First-principles data

## α-Ge, (N_Ge–V_Ge) defect complex, at the measured lattice, charge -2, spin 1/2, about Cs symmetry, nucleus: Ge with 4 Ge at 2.45 to 2.47 Å, 4.32 Å from the atom with the most spin, mean of 2 alike
DD-PBE0 on HSE06 geometries results
remark: probably depends on the cell's size; sensitive to the k-mesh; the isotropic part lacks core polarization
isotropic component of the germanium-73 hyperfine tensor: -4.22 MHz
b(⁷³Ge) (hyperfine tensor with A∥ = a + 2b): -0.96 MHz